Simulation summary

compound  symmetry  system  method  result
RhBiSe  P2₁3, No. 198  -  PET-MAD-S 1.6 (machine-learned potential)  atomic volume 21.2 A^3/atom
double perovskite MgLa₂GeO₆  -  -  AM05  calculated energy band gap 4.45 eV
Cd₂ZnTe₃  P3m1, No. 156  +1% biaxial strain in the (0001) plane, other dimensions held  B3LYP  calculated energy band gap 1.67 eV
Cd₂SnSiP₄  I4̄, No. 82  -  PET-OMat-S (machine-learned potential)  lowest optical-branch frequency at the BZ center (negative for an imaginary mode) 61.99 cm-1; directionally averaged lattice thermal conductivity κ_L at room temperature 10.19 W/m-K; κ_L (⊥ c, 300 K) 10.52 W/m-K; lattice thermal conductivity parallel to c (300 K) 9.531 W/m-K; isotopically pure lattice thermal conductivity κ_pure at room temperature, averaged over x, y and z 10.51 W/m-K